DFT results

cubic MgAlF6 in #225 / r²SCAN / avg. on-site spring constant k of Mg 150 N/m / avg. on-site spring constant k of Al 267 N/m / avg. on-site spring constant k of F 127 N/m
hexagonal lithium cadmium borate / r²SCAN / avg. on-site spring constant k of Li 80 N/m / avg. on-site spring constant k of Cd 149 N/m / avg. on-site spring constant k of B 606 N/m / avg. on-site spring constant k of O 305 N/m
hexagonal Ta3S4 in #176 / r²SCAN / avg. on-site spring constant k of Ta 248 N/m / avg. on-site spring constant k of S 185 N/m
AlH3 in Fd-3m / r²SCAN / avg. on-site spring constant k of Al 238 N/m / avg. on-site spring constant k of H 92 N/m
rhombohedral Ba3Er4O9 in #155 / r²SCAN / avg. on-site spring constant k of Ba 91 N/m / avg. on-site spring constant k of Er 278 N/m / avg. on-site spring constant k of O 141 N/m
orthorhombic Y2MoO5 in #62 / r²SCAN+U / avg. on-site spring constant k of Y 240 N/m / avg. on-site spring constant k of Mo 432 N/m / avg. on-site spring constant k of O 190 N/m
211 MAX phase Ti2AlC / r²SCAN / avg. on-site spring constant k of Ti 258 N/m / avg. on-site spring constant k of Al 87 N/m / avg. on-site spring constant k of C 271 N/m
α-NaMnO2 in C2/m / r²SCAN+U / avg. on-site spring constant k of Na 75 N/m / avg. on-site spring constant k of Mn 320 N/m / avg. on-site spring constant k of O 189 N/m